Computed values

Calculations on the reaction O-H* + EtI → O-C2H5* + HI (EtI = iodoethane) on OH-terminated amorphous HfO$_{2}$ (6.7 OH nm⁻²) (10 Pa gas pressure, 1.19 nm² cell) with transition-state theory on ωB97M-V//r2SCAN+rVV10 (remark: r2SCAN+rVV10 missed its lab check on sticking probabilities; one patch of a glass that a learned potential made; the saddle may be that of another motion) yield an activation energy for reaction out of the adsorbed state from the Arrhenius equation at 250 °C of 1.27 eV, a log10 of the surface reaction rate constant relative to the adsorbed state, k in s⁻¹, T = 250 °C of -0.2, a common logarithm of the rate coefficient for the reverse process (per second) at 250 °C of 6.8 and a lg of the reactive collision probability at the surface at 250 °C of -8.6. Calculations on substitutional P at a top-layer Si site of the Si-terminated Mo$_{3}$Si(110) surface with RPBE on rescaled rev-vdW-DF2 geometries (remark: the same calculation in rev-vdW-DF2 missed its lab check on pure metals) yield a substitutional incorporation energy (P source: gaseous PH$_{3}$ minus 3/2 H$_{2}$, Si sink: crystalline Si) of -0.70 eV and an E$_{seg}$ (vs. equivalent site 3.2 Å deep, negative when this site is preferred) of -1.44 eV. With DFT (PBEsol), we obtain for $\mathrm{C_{i}}$ in anatase O$_{2}$Ti (at the energy minimum of the migration path) (remark: not checked against measurements) a relaxation volume of the defect with charge +4, electron chemical potential at the VBM of 15.4 Å3 and a V$_{rel}$ (q = +4, E$_{F}$ = CBM) of 10.6 Å3. With r2SCAN meta-GGA, we obtain for an O atom (bonded to 3 In; 2.22 Å from the defect) at interstitial H (charge +1; as a hydroxyl; nearest metals In at 2.6 Å, In at 2.8 Å, In at 2.9 Å, In at 3.2 Å and In at 3.3 Å) in amorphous In2O3 (remark: such values missed their lab check; a learned potential made the glass) a ¹⁷O quadrupolar coupling constant C_Q of 4.04 MHz and an electric field gradient asymmetry parameter of 0.32. Calculations on atomic S adsorbed on fluorinated α-Al2O3(0001), with 15.3 bridging F per nm² (surface coverage 0.73 /nm²) with HSE06-D3//r2SCAN+rVV10 (remark: not checked against measurements) yield an adsorption energy, defined as E(adsorbate/surface) − E(surface) − E(free adsorbate) of -0.17 eV. With r2SCAN meta-GGA, we obtain for tetragonal OPd [P4$_{2}$/mmc, No. 131] (structure optimized with r2SCAN) (remark: it has a gap, or nearly one, in some functional, so may be no metal) an average carrier speed at the Fermi level of 2.59 ×10⁵ m/s. With RPBE, we obtain for the clean TaC(100) surface with an adsorbed Pt_3 cluster (minimum-energy configuration found, non-reacted with the surface) (remark: the same calculation in r2SCAN+rVV10 missed its lab check) a −E$_{form}$ per atom of the adsorbed cluster, relative to isolated adatoms (positive = stable) of 0.34 eV, a binding energy of one atom to the rest of the adsorbed cluster, relative to an isolated adatom (positive if bound) of 0.52 eV, an energy per atom above the bulk-metal reference of 0.34 eV and a per-atom atomization energy of the supported cluster, to free atoms and the bare surface of 4.49 eV. Calculations on the gas-phase ion-pair formation e⁻ + IrCp(CO)(py) → Ir(CO)(py)⁺ + Cp⁻ + e⁻ (py: pyridine) with PBE0-D3(BJ)//ωB97X-D3(BJ) (remark: not checked against measurements) yield a thermochemical threshold at 0 K of 8.39 eV.